Computed values

compound  symmetry  case  theory  wire-grid polarizer extinction ratio at 207 nm [dB]  optical transmission through the wire-grid polarizer (WGP) at 207 nm [%]
Hg1 Sn1 Sr1  P63/mmc  gap: HSE06, wavelength: 207, period: 100, width: 30, height: 150  Meep, on r²SCAN+rVV10  15.6  31